Simulation summary

HLE16 gives hexagonal MgZnSSe (space group P6<sub>3</sub>mc, hexagonal) a computed lowest direct band-gap energy E<sub>dir</sub> of 3.279 eV.
GGA-PBEsol predicts that the (10-11) surface plane of trigonal Rb<sub>2</sub>Sb<sub>2</sub>Al<sub>2</sub>O<sub>7</sub> (space group P-3m1, trigonal) (12.7 Å slab) has a computed lowest direct band-gap energy E<sub>dir</sub> of 2.008 eV.
r²SCAN+SOC gives the (11-20) surface plane of trigonal BaZrPd<sub>2</sub>Sb<sub>2</sub> (space group P-3m1, trigonal) (9.1 Å slab) (remark: doubtful: the gap is so narrow that the bands may be crossed or inverted) a computed lowest direct band-gap energy E<sub>dir</sub> of 0.124 eV.
GW (G₀W₀@r²SCAN) predicts that scheelite RbReO<sub>4</sub> has a computed lowest direct band-gap energy E<sub>dir</sub> of 7.785 eV.
HSE gives the (11-20) surface of InAl2PSb2 (space group P3m1) (6.4 Å film) a computed lowest direct band-gap energy E<sub>dir</sub> of 0.826 eV.
HSE12 predicts that the (010) surface plane of monoclinic Li<sub>3</sub>AlGa<sub>2</sub>O<sub>6</sub> (space group Cm, monoclinic) (4.6 Å slab) has a computed lowest direct band-gap energy E<sub>dir</sub> of 4.497 eV.
HSE12 gives a thin film exposing the (110) face of KNa<sub>2</sub>P (thickness ≈ 8 Å, indices referred to the ordered cell) a computed lowest direct band-gap energy E<sub>dir</sub> of 0.800 eV.
LDA predicts that the (10-11) surface of SrAg2Te2 (space group P-3m1) (10.6 Å film) has a computed lowest direct band-gap energy E<sub>dir</sub> of 1.094 eV.